Calculated properties

Q: What does transition-state theory on HSE06-D3(BJ)//r²SCAN+rVV10 with a CCSD(T) cluster correction give for the reaction O-Cu(dmap)* + H2O → O-Cu(OH)* + Hdmap (co-reactant's ligand exchange; following O-H* + Cu(dmap)2 → O-Cu(dmap)* + Hdmap; the grafted Cu is bonded to one O and one OH of the surface; dmap = 1-dimethylamino-2-propoxo) on α-cristobalite SiO2(101) with 4.9 single silanols per nm² (1.63 nm² cell) (remark: r2SCAN+rVV10 missed its lab check on barriers; the products lie above the transition state; the reference surface relaxed to a lower form)?
A: The log10 of the gas-surface reaction rate in s⁻¹ per free site at a reactant gas pressure of 1 Torr and 100 °C is -2.5, the log10 of the gas-surface reaction rate in s⁻¹ per free site at a reactant gas pressure of 1 Torr and 200 °C is -1.6, the log10 of the gas-surface reaction rate in s⁻¹ per free site at a reactant gas pressure of 1 Torr and 300 °C is -1.0, the log10 of the gas-surface reaction rate in s⁻¹ per free site at a reactant gas pressure of 1 Torr and 400 °C is -0.5, the lg(k/s⁻¹), adsorbed state → TS, at 100 °C is 0.0 and the lg(k/s⁻¹), adsorbed state → TS, at 200 °C is 2.7.